Computed values

DFT-r2SCAN gives Ga4NP2As (P3m1) (on the lattice of Al4NP2As) a ⟨d_NN⟩ of 2.216 Å and an average distance from the Ga site to its first coordination shell of 2.280 Å.